[GGA-PBEsol] Ge₄STeSe₂ [Pm, monoclinic], -1.5% (001) biaxial strain, out-of-plane dimension fixed: mean electron effective mass = 0.24 electron masses
[GGA-PBEsol] cobalt monotelluride [P6₃/mmc, hexagonal] (remark: doubtful): density of states within about 0.2 eV of the Fermi level = 0.921 states/eV per atom, mean Fermi velocity = 3.021 10⁵ m/s